Task: estimate the DFT (PBE) result for a (1 1 0)-oriented LiTiO2 surface [P4/mmm] (10.5 Å film).
Answer: density of states within about 0.2 eV of the Fermi energy 0.279 states/eV per atom

Task: estimate the PBE+D3(BJ) result for a neutral Sb vacancy defect in SbSBr [Pnma] (24-atom cell).
Answer: net spin magnetisation per cell 0.999 μ_B and max. atomic spin moment m_s 0.144 μ_B

Task: estimate the DFT (PBE) result for a (1 0 0)-oriented HfTiC surface [Cmmm] (7.1 Å film).
Answer: density of states within about 0.2 eV of the Fermi energy 1.057 states/eV per atom

Q: What does r2SCAN meta-GGA give for a sheet of Sn3S2Se4 [C2/m] (1 layer)?
A: The electron affinity (EA) is 5.2 eV.